First-principles data

amorphous In-Ga oxide (In:Ga = 1:5), Ga atom (bonded to 4 O; 2.57 Å from the defect) at interstitial H (charge -1; as a hydroxyl; nearest metals Ga at 2.5 Å, Ga at 2.6 Å, Ga at 2.8 Å, Ga at 3.0 Å and Ga at 3.2 Å) by r2SCAN meta-GGA (remark: such values missed their lab check; a learned potential made the glass; metals trap two of the electrons, and in HSE06 such forms are almost never as stable as charge +1; includes a lasting rearrangement of the glass) → quadrupole coupling C_Q of ⁷¹Ga 24.0 MHz, field-gradient asymmetry η 0.82